With DFT-r2SCAN, we obtain for an In atom (bonded to 6 O; 3.12 Å from the defect) at an O vacancy with one H 2.7 Å away (charge -1; as H on metal; the missing O was bonded to 1 In, 1 Ga and 1 Zn; the metals nearest to the vacant site are In at 1.3 Å, Ga at 1.6 Å, Zn at 2.7 Å, In at 3.1 Å and Ga at 3.4 Å) in InGaZnO4 (amorphous, quench rate = 270 K/ps) (remark: not checked against measurements; a learned potential made the glass; metals trap two of the electrons, and in HSE06 such forms are almost never as stable as charge +1; without the cell's charged background, about 0.2 eV higher per unit of positive charge; with the core hole its sign may differ) an initial-state ΔBE(In 1s) vs. the In mean in the defect-free film of 0.34 eV and an initial-state In 1s core-level shift (CLS) from the same atom's binding energy in the pristine structure of 0.32 eV.